Crystal  Symmetry  System  Method  Remark  Result  experiment
Cs2CuInCl6  P-3m1  -  DFT-LDA  -  electron band mass 0.59 m₀  -
Au4AgIn2Sn  Pmm2  -  GGA-PBE  doubtful: the k-mesh, or the interpolation on it, may be too coarse  N(E) within ~0.2 eV of E<sub>F</sub> 0.323 states/eV per atom  -
SnSi3Ge4  Amm2  +3.6% shear strain between [100] and [001]  DFT-LDA  -  ΔE vs. the undeformed cell 4.962 meV per atom; τ 1.968 GPa  -
In2Ga5AlN8  P3m1  -  PW91  -  hole conductivity effective mass (directional harmonic mean) 0.563 m₀  -
WO<sub>3</sub>  P4/nmm, No. 129  -  r²SCAN  -  bulk elastic modulus 165 GPa  WO3 (P21/c): bulk modulus 27 GPa
Li<sub>4</sub>AuF<sub>5</sub>  R-3m, No. 166  -  PET-MAD-S 1.6 (machine-learned potential)  -  second-order elastic constant C<sub>11</sub> 92.29 GPa; second-order elastic constant C<sub>12</sub> 90.59 GPa; second-order elastic constant C<sub>13</sub> 34.30 GPa; second-order elastic constant C<sub>33</sub> 170.1 GPa; second-order elastic constant C<sub>44</sub> -1954 GPa  -
InAs  -  +2% biaxial strain in the (110) plane  GFN1-xTB (tight binding)  -  lowest Γ-point phonon frequency excluding acoustic modes (imaginary reported as negative) 217.4 cm⁻¹  -
TaSi<sub>3</sub>C<sub>2</sub>Ge<sub>2</sub>  Pm, No. 6  at 20 GPa  r²SCAN  -  mass per unit volume 7.437 g/cm³; mean nearest-neighbour distance 2.031 Å; mean distance between the Ta site and its first-shell neighbors 2.323 Å  -